* amorphous InGaZnO4, O atom (bonded to 2 In and 2 Ga; 3.01 Å from the defect) at interstitial H (charge -1; as H on metal; nearest metals In at 1.7 Å, Ga at 2.4 Å, In at 2.6 Å, In at 3.1 Å and In at 3.2 Å): LAK on r²SCAN geometries (remark: such values missed their lab check; a learned potential made the glass; usually not the lowest form at this charge) ¹⁷O C_Q 1.96 MHz